r2SCAN predicts that Ir6Al5Si [Cmmm] (on the lattice of Co6Al5Si) has a density of states within about 0.4 eV of the Fermi level of 0.464 states/eV per atom.

PBEsol gives Fe6Mn5Ni [Immm] (remark: doubtful) a density of states within about 0.4 eV of the Fermi level of 1.198 states/eV per atom, a spin polarisation near the Fermi level of -15.62 %, a shear modulus (Hill average) of 145.7 GPa, a Young's modulus (Hill average) of 358.2 GPa, a largest spin moment on one atom of 1.744 μB and a Poisson's ratio (Hill average) of 0.229.

HSE06 predicts that RuNi2Pt2Pd [I-4m2] has a density of states within about 0.4 eV of the Fermi level of 0.545 states/eV per atom.

PBEsol+SOC gives Ca2FeO3Br [P4/nmm] (remark: not the ground state) a density of states within about 0.4 eV of the Fermi level of 0.364 states/eV per atom, a largest spin moment on one atom of 3.444 μB and a largest orbital moment on one atom, in size of 0.063 μB.

HSEsol gives Mg2Ni10As3P [C2] ((010) biaxial strain, ε = +1.5%) a density of states within about 0.4 eV of the Fermi level of 0.376 states/eV per atom, an energy relative to the unstrained cell of 3.562 meV/atom and a mean in-plane stress, positive in tension of 2.946 GPa.

rMS-RPBEl gives Fe4N3 [I4/mmm] (AFM, alternating (110) planes) (remark: doubtful: the run may have ended in a false, metastable or unconverged electronic or spin state) a density of states within about 0.4 eV of the Fermi level of 0.822 states/eV per atom, a spin polarisation near the Fermi level of -14.61 % and a largest spin moment on one atom of 2.110 μB.

r2SCAN gives In2Al4N5Sb [P3m1] a density of states within about 0.4 eV of the Fermi level of 0.104 states/eV per atom.

LAK predicts that Pt2NiZn [Pmmm] (spin-restricted) has a density of states within about 0.4 eV of the Fermi level of 1.122 states/eV per atom.

PBEsol predicts that Ga7N5P2 [I-4m2] (uniaxial strain ∥ [001]: -2%) has a density of states within about 0.4 eV of the Fermi level of 0.074 states/eV per atom, an energy relative to the unstrained cell of 1.880 meV/atom and a uniaxial stress, positive in tension of -2.269 GPa.

LDA gives Hf4Ta4TeSe3 [I4mm] a density of states within about 0.4 eV of the Fermi level of 0.587 states/eV per atom.

rev-vdW-DF2 predicts that PtSnSe3 [P-1] (chemically ordered, P-1) has a density of states within about 0.4 eV of the Fermi level of 0.263 states/eV per atom.

r²SCAN+D3(BJ)-ATM+SOC gives V10Ru [C2/m] a density of states within about 0.4 eV of the Fermi level of 1.242 states/eV per atom.

HSE03 gives SrCa3MgIn3 [R-3m] (R-3m-ordered, unlike-pair fraction 50%) a density of states within about 0.4 eV of the Fermi level of 0.451 states/eV per atom.

rev-vdW-DF2 gives WSn3S7Te [Pm] a density of states within about 0.4 eV of the Fermi level of 0.277 states/eV per atom.

rev-vdW-DF2 predicts that ReMo3SSe7 [Pm] has a density of states within about 0.4 eV of the Fermi level of 0.242 states/eV per atom.

GAM gives VSn2S4Se2 [Cm] (spins ferromagnetic) a density of states within about 0.4 eV of the Fermi level of 0.421 states/eV per atom, a spin polarisation near the Fermi level of 68.14 % and a largest spin moment on one atom of 1.502 μB.

HSE06 gives BaGe6 [Cmcm] a density of states within about 0.4 eV of the Fermi level of 0.222 states/eV per atom.

MS0 predicts that Ta6CuC3S6 [C2/m] has a density of states within about 0.4 eV of the Fermi level of 0.249 states/eV per atom.

HSE06 gives TaSn4S10 [P-3m1] a density of states within about 0.4 eV of the Fermi level of 0.107 states/eV per atom.

PBEsol predicts that Nb3Cr [P6_3/mmc] has a density of states within about 0.4 eV of the Fermi level of 0.887 states/eV per atom, a shear modulus (Hill average) of 62.18 GPa, a Young's modulus (Hill average) of 168.5 GPa, an energy relative to the C2/m structure of 70.44 meV/atom, a Poisson's ratio (Hill average) of 0.355 and a longitudinal speed of sound in a polycrystal of 5.766 km/s.

LDA gives Co3GeSi [Cmcm] (spins ferromagnetic) a density of states within about 0.4 eV of the Fermi level of 0.853 states/eV per atom, a spin polarisation near the Fermi level of -14.20 % and a largest spin moment on one atom of 0.425 μB.

HSE06 gives Zr4PtIn2Ga [P4mm] a density of states within about 0.4 eV of the Fermi level of 0.568 states/eV per atom.

PBEsol gives TiCoB2 [P2_1/c] a density of states within about 0.4 eV of the Fermi level of 0.572 states/eV per atom.

r²SCAN+rVV10 gives KPdAu3C6N6 [P312] (remark: doubtful: a missing or small moment may come from starting with too little spin, or none) a density of states within about 0.4 eV of the Fermi level of 0.329 states/eV per atom.

r²SCAN+SOC gives NbMoWPt2Si6 [P1] (P1-ordered, unlike-pair fraction 100%) (remark: doubtful: the average over energy may be far from the value at the Fermi level itself, and can even change the other way) a density of states within about 0.4 eV of the Fermi level of 0.437 states/eV per atom.

r2SCAN gives Ta6HfRu [Fmmm] a density of states within about 0.4 eV of the Fermi level of 0.966 states/eV per atom.

r2SCAN predicts that Zr2Hf4TaMoGe4 [I4mm] has a density of states within about 0.4 eV of the Fermi level of 0.652 states/eV per atom, an elastic constant C11 of 216.0 GPa, an elastic constant C12 of 87.03 GPa, an elastic constant C13 of 96.13 GPa, an elastic constant C33 of 286.5 GPa and an elastic constant C44 of -58.13 GPa.

r2SCAN predicts that Sr3Ca3Zn2 [Pmmm] has a density of states within about 0.4 eV of the Fermi level of 0.917 states/eV per atom and an energy relative to the Pmma order of -3.289 meV/atom.

PBEsol predicts that SrPtPb [P2_13] ((001) biaxial strain, ε = +1.5%) has a density of states within about 0.4 eV of the Fermi level of 0.525 states/eV per atom, an energy relative to the unstrained cell of 2.633 meV/atom and a mean in-plane stress, positive in tension of 0.977 GPa.

r2SCAN predicts that NbFeNi [Pma2] has a density of states within about 0.4 eV of the Fermi level of 1.120 states/eV per atom, a spin polarisation near the Fermi level of 4.79 % and a largest spin moment on one atom of 2.697 μB.

LDA gives Nb3VTe8 [P-6m2] a density of states within about 0.4 eV of the Fermi level of 0.776 states/eV per atom and a largest spin moment on one atom of 0.001 μB.

r2SCAN predicts that trinickel tetrasulfide [Fd-3m] (P = 8 GPa) has a density of states within about 0.4 eV of the Fermi level of 0.558 states/eV per atom.